DFT results

| Compound | System | Theory | Remark | Result |
|---|---|---|---|---|
| bare Ge(100), with buckled dimers (p(2×2)) | reaction Si2H6 → SiH2(SiH3)* + H*, 1.28 nm² cell | HSE06-D3(BJ)//r2SCAN+rVV10 | r2SCAN+rVV10 missed its lab check on barriers; a lower path may exist | activation barrier from the adsorbed state 0.61 eV; apparent barrier (transition state vs. separated reactants) -0.13 eV |
| amorphous SiO2 with 4.1 OH/nm² | reaction CoCp(CO)2 → Co(C5H5)(CO)* + CO (CoCp(CO)2 = dicarbonyl(cyclopentadienyl)cobalt) at a full inhibitor layer of bis(dimethylamino)dimethylsilane (bound by SiMe2(NMe2)2 + H* → SiC4H12N* + C2H7N; 2.1 per nm²), A = 1.45 nm², P = 10 Pa | transition-state theory on r2SCAN+rVV10 | not checked against measurements; its electronic state is in doubt; one patch of a glass that a learned potential made; the slab has a lower form; with estimated vibrations | log10 of the forward prefactor in s⁻¹ at 250 °C, with the adsorbed state as the initial state 13.1; log10(k/s⁻¹) from the adsorbed state at 250 °C -7.9 |
| tungsten (110) surface with an ordered (2×1) oxygen adlayer in three-fold hollows at half-monolayer coverage | reaction [C6H6N]* + HfCl4 → Cl* + [C6H6N]HfCl3* at a full inhibitor layer of aniline (bound by aniline → C6H6N* + ½ H2; 3.5 per nm²), less one molecule per cell,, A = 1.70 nm², P = 10 Pa | transition-state theory on rev-vdW-DF2//r2SCAN+rVV10 | not checked against measurements; from a constrained structure, not a true saddle; with estimated vibrations | activation energy for reaction out of the adsorbed state from the Arrhenius equation at 250 °C 0.35 eV; log10(k/s⁻¹) from the adsorbed state at 250 °C 9.7; lg(rf / s⁻¹) per site, reverse reaction excluded, T = 250 °C 1.5 |
| β-Si3N4(0001) surface terminated with 6.0 Si-H and 6.0 NH groups per nm² | reaction Ru(dmbd)(CO)3 → Ru(dmbd)(CO)2* + CO (Ru(dmbd)(CO)3 = tricarbonyl(2,3-dimethylbutadiene)ruthenium), A = 1.50 nm², P = 10 Pa | transition-state theory on ωB97M-V//r2SCAN+rVV10 | r2SCAN+rVV10 missed its lab check on sticking probabilities | lg(r_net / s⁻¹) per site, competing pathways excluded, T = 150 °C -19.4; lg(r_net / s⁻¹) per site, competing pathways excluded, T = 250 °C -15.7; lg(r_net / s⁻¹) per site, competing pathways excluded, T = 350 °C -13.2; lg(r_net / s⁻¹) per site, competing pathways excluded, T = 450 °C -11.3 |
| amorphous HfO2 with 6.7 OH/nm² | tetraisopropoxohafnium adsorbed on a full inhibitor layer of (dimethylamino)trimethylsilane (bound by SiMe3(NMe2) + H* → SiC3H9* + C2H7N; 2.5 per nm²), less one molecule per cell,, 1.19 nm² surface unit cell | rev-vdW-DF2//r2SCAN+rVV10 | not checked against measurements; one patch of a glass that a learned potential made | adsorption energy for molecular (undissociated) adsorption, negative if favorable -1.05 eV |
| Si(100)-(2×1):H with one H per dimer atom | reaction NiCp2 → NiC10H10* (in which the surface's Si-Si bond parts; NiCp2 = bis(cyclopentadienyl)nickel), 1.18 nm² surface unit cell | rev-vdW-DF2//r2SCAN+rVV10 | not checked against measurements | energy of the adsorbed products relative to the separated reactants -1.09 eV |
| clean Ru(0001) | bis(diethylamino)silane adsorbed on a full inhibitor layer of butanethiol (bound by BuSH → C4H9S* + ½ H2; 5.7 per nm²), 1.57 nm² surface unit cell | r2SCAN+rVV10 | - | minimum distance between hydrogen atoms of the molecule and hydrogen atoms of the inhibitors 2.18 angstrom; z(Si, precursor) − z(top heavy atom, undisturbed layer) 3.6 angstrom; adsorbate net charge from Bader analysis 0.01 e |
| hydroxylated rutile SnO2(110) with terminal and bridging OH at 4.7 and 4.7 per nm² respectively | reaction O-[C3H9Si]* + MoO2Cl2 → O-MoOCl2(O[C3H9Si])* at a full inhibitor layer of (dimethylamino)trimethylsilane (bound by SiMe3(NMe2) + H* → SiC3H9* + C2H7N; 2.3 per nm²), less one molecule per cell,, A = 1.29 nm², P = 10 Pa | transition-state theory on HSE06-D3(BJ)//r2SCAN+rVV10 | not checked against measurements; a structure isn't fully relaxed; from a constrained structure, not a true saddle; sensitive to the slab's thickness; the product can fall back, so it assumes a further step that takes 1 s; with estimated vibrations | lg(r_net / s⁻¹) per site, competing pathways excluded, T = 250 °C -10.5; lg(r_net / s⁻¹) per site, competing pathways excluded, T = 400 °C -8.2; lg(r_net / s⁻¹) per site, competing pathways excluded, T = 550 °C -7.9 |
| hydroxyl-covered hexagonal La2O3(0001) (OH coverage 10.0 nm⁻²) | reaction O-H* + MoF6 → O-MoF5* + HF (with that O pulled off the surface in the product's settled form), A = 1.20 nm², P = 10 Pa | transition-state theory on optB88-vdW//r2SCAN+rVV10 | r2SCAN+rVV10 missed its lab check on sticking probabilities; a higher saddle may lie on the way; an unconfirmed saddle; an upper limit; includes a surface proton's move; the slab has a lower form; the surface has many forms, and lower ones may exist | lg(r_net / s⁻¹) per site, competing pathways excluded, T = 150 °C -8.5; lg(r_net / s⁻¹) per site, competing pathways excluded, T = 250 °C -4.6; lg(r_net / s⁻¹) per site, competing pathways excluded, T = 350 °C -1.9; lg(r_net / s⁻¹) per site, competing pathways excluded, T = 450 °C 0.0 |
| amorphous Al2O3 with a surface F density of 7.2 nm⁻² | reaction Mo(PhEt)2 → Mo(PhEt)* + PhEt (Mo(PhEt)2 = bis(ethylbenzene)molybdenum), 2.22 nm² surface unit cell | r2SCAN+rVV10 | one patch of a glass that a learned potential made; the saddle covers only part of the step; the slab has a lower form | q_Bader of the reacting F atom at the transition state -0.88 e; q_Bader of the reacting Mo atom at the transition state 1.27 e |
| pristine TiN(100) | WOCl4 adsorbed on a full inhibitor layer of butanethiol (bound by BuSH → C4H9S* + ½ H2; 5.6 per nm²), less one molecule per cell,, A = 1.78 nm², P = 10 Pa | transition-state theory on r2SCAN+rVV10 | not checked against measurements; it binds more strongly between the inhibitors; rates may be too high at low temperature; the adsorbed precursor is ionized, so this holds only at about one per cell; the reference layer relaxed to a lower form; with estimated vibrations | log10 of the equilibrium fractional coverage by the intact molecule at 400 °C, ignoring reactions -6.5 |
| bare (010) surface plane of NiSi (Pnma indexing, shortest cell edge along b) | reaction [C4H9S]* + Ru(EtCp)2 → EtCp* + [C4H9S]Ru(EtCp) (Ru(EtCp)2 = bis(ethylcyclopentadienyl)ruthenium) at a full inhibitor layer of butanethiol (bound by BuSH → C4H9S* + H*; 4.4 per nm²), A = 1.13 nm², P = 10 Pa | transition-state theory on rev-vdW-DF2//r2SCAN+rVV10 | not checked against measurements; from a constrained structure, not a true saddle; the final products' energy is unknown; the slab has a lower form; with estimated vibrations | lg(r_net / s⁻¹) per site, competing pathways excluded, T = 150 °C -58.1; lg(r_net / s⁻¹) per site, competing pathways excluded, T = 250 °C -47.3; lg(r_net / s⁻¹) per site, competing pathways excluded, T = 350 °C -39.9 |